Compound	Symmetry	System	Functional	Work function [eV]
IrNi3Sc2(01-15) surface	#166	NM calculation	r2SCAN meta-GGA	4.07
NiMn3(20-21) surface	#194	-	r2SCAN meta-GGA	4.40
kotulskite (PdTe)	-	(10-11) surface plane	DFT-LDA	4.86
Hf6InN3(100) surface	#11	-	r2SCAN meta-GGA	3.82
MgRh2Sb	Fm-3m	(110) surface	r2SCAN+rVV10	4.30
WNb4Si3(211) surface	#140	-	r2SCAN meta-GGA	4.33
Cu6BaAs2(001) surface	#123	-	r2SCAN meta-GGA	1.35
InTaS2	P-6m2	(0001) surface	r2SCAN+rVV10	3.71